crystal & case & method & remark & result \\
\hline
freestanding (001)-oriented antipolar Pbca HfO2 thin film with a thickness of 6 cation layers & reference cell for hkl: 10.0 × 5.2 × 5.0 Å, adsorbate loading per face: 2 HF per 52 Å² & one-shot HSE06 on r2SCAN+rVV10 orbitals and geometries & not checked against measurements; the bare film is only metastable & adsorption energy per HF relative to the bare film (negative if favorable) -2.384 eV \\
unsupported (001) nanosheet comprising 6 cationic layers of orthorhombic Pca21-Hf0.5Zr0.5O2 & slab with 3 H2O taken up per side in a 26 Å² cell, c as the polar axis, Hf planes alternating with Zr planes, positive/negative faces defined as cut & one-shot HSE06 on r2SCAN+rVV10 orbitals and geometries & the same calculation in r2SCAN+rVV10 missed its lab check; the film left that phase as it relaxed, and what it became depends on the search; rough, as the bare film leaves this phase & adsorption energy per H2O relative to the bare film (negative if favorable) -0.953 eV \\
unsupported (011) nanosheet comprising 8 cationic layers of orthorhombic Pca21-ZrO2 & polarization along c, H2O adsorbed on both sides, 3 per side per 38 Å² surface cell & r2SCAN+rVV10 & this method missed its lab check; includes the effect of the field from its faces' net charge; the bare film is only metastable & adsorption energy per H2O relative to the bare film (negative if favorable) -1.494 eV \\